Computed values

r²SCAN gives Y6Cu2Al in Immm, No. 71 a plasma energy ħω_p of 1.87 eV, a root-mean-square Fermi velocity of 2.15 ×10⁵ m/s, a ρ0 × λ of 31.8 ×10⁻¹⁶ Ω m², a minimum plasma frequency of 1.75 eV, a maximum Drude plasma frequency of 2.03 eV and a ρλ along the most favorable axis of 27.9 ×10⁻¹⁶ Ω m².
r²SCAN gives Ru2CrSb in Fm-3m, No. 225 a plasma energy ħω_p of 2.62 eV, a root-mean-square Fermi velocity of 2.22 ×10⁵ m/s and a ρ0 × λ of 17.5 ×10⁻¹⁶ Ω m².